Calculated properties

Compound  Space group  Method  Result
C19H16ClNO  P-1  r2SCAN+rVV10  electrons per atom (filled shells, C 2p) 2.8; band centre from the valence band top (filled shells, C 2p) -5.18 eV; electrons per atom (filled shells, H 1s) 0.7; band centre from the valence band top (filled shells, H 1s) -5.98 eV; electrons per atom (filled shells, O 2p) 4.3; band centre from the valence band top (filled shells, O 2p) -5.20 eV
La2MgRh3Si4  P-4m2  r2SCAN  electrons per atom (filled shells, La 5d) 2.3; band centre from the Fermi level (filled shells, La 5d) -2.51 eV; electrons per atom (filled shells, La 4f) 0.2; band centre from the Fermi level (filled shells, La 4f) -1.81 eV; electrons per atom (filled shells, Rh 4d) 8.4; band centre from the Fermi level (filled shells, Rh 4d) -2.71 eV
TcHBrCl6  P1  r2SCAN+rVV10  electrons per atom (filled shells, Cl 3p) 5.3; band centre from the valence band top (filled shells, Cl 3p) -2.66 eV
Zr4C3  C2/m  r2SCAN  electrons per atom (filled shells, Zr 4d) 2.8; electrons per atom (filled shells, C 2p) 3.3; band centre from the Fermi level (filled shells, C 2p) -2.93 eV
Cu4Pd2La3  C2/m  r2SCAN  electrons per atom (filled shells, Cu 3d) 9.7; band centre from the Fermi level (filled shells, Cu 3d) -3.07 eV
YLa3S4  Cmmm  r2SCAN  electrons per atom (filled shells, La 5d) 2.1; electrons per atom (filled shells, La 4f) 0.2; band centre from the Fermi level (filled shells, La 4f) -2.43 eV; electrons per atom (filled shells, Y 4d) 2.0; electrons per atom (filled shells, S 3p) 4.5; band centre from the Fermi level (filled shells, S 3p) -4.85 eV
SnGa5Ti4  P4/m  r2SCAN  electrons per atom (filled shells, Sn 5s) 1.2; band centre from the Fermi level (filled shells, Sn 5s) -8.36 eV; electrons per atom (filled shells, Sn 5p) 2.9; band centre from the Fermi level (filled shells, Sn 5p) -3.78 eV
GaPtScSi  Amm2  r2SCAN  electrons per atom (filled shells, Ga 4p) 2.4; band centre from the Fermi level (filled shells, Ga 4p) -4.27 eV; electrons per atom (filled shells, Si 3p) 2.9; band centre from the Fermi level (filled shells, Si 3p) -4.74 eV
Nb5Ti  Cmmm  r2SCAN  electrons per atom (filled shells, Ti 3d) 2.8; band centre from the Fermi level (filled shells, Ti 3d) -1.22 eV; electrons per atom (filled shells, Nb 4d) 4.3; band centre from the Fermi level (filled shells, Nb 4d) -1.65 eV
AgPdTi  P4/nmm  r2SCAN  electrons per atom (filled shells, Ti 3d) 2.8; band centre from the Fermi level (filled shells, Ti 3d) -1.48 eV; electrons per atom (filled shells, Pd 4d) 9.3; band centre from the Fermi level (filled shells, Pd 4d) -3.34 eV; electrons per atom (filled shells, Ag 4d) 9.9; band centre from the Fermi level (filled shells, Ag 4d) -4.60 eV
Zn9Cu4Y11  Cmmm  r2SCAN  electrons per atom (filled shells, Y 4d) 2.5; band centre from the Fermi level (filled shells, Y 4d) -1.79 eV; electrons per atom (filled shells, Cu 3d) 9.7; band centre from the Fermi level (filled shells, Cu 3d) -3.56 eV; electrons per atom (filled shells, Zn 3d) 9.9; band centre from the Fermi level (filled shells, Zn 3d) -7.10 eV
SrAg3In  Cm  r2SCAN  electrons per atom (filled shells, Ag 4d) 9.9; band centre from the Fermi level (filled shells, Ag 4d) -4.96 eV; electrons per atom (filled shells, In 5s) 1.5; band centre from the Fermi level (filled shells, In 5s) -5.60 eV; electrons per atom (filled shells, In 5p) 2.8; band centre from the Fermi level (filled shells, In 5p) -2.10 eV